Calculated properties

We ran Boltzmann equation in the hybrid HSE06 on tetragonal In₃CuSb₂Te₂ (No. 115) (temperature: 300) and found that its average κ_L at 300 K (HSE06, BTE) is 6.93 W/(m K), its lowest principal lattice thermal conductivity (LTC) at 300 K from an HSE06 phonon BTE calculation is 5.28 W/(m K), its anisotropy factor κ_lat(max)/κ_lat(min) at T = 300 K from the BTE with the HSE06 hybrid functional is 1.47, its average fractional linewidth Γ/ω at T = 300 K from the HSE06 phonon BTE is 1.30 % and its coherence (tunnelling) conductivity normalised to total κ_L at 300 K (HSE06 + BTE) is 1.10 %.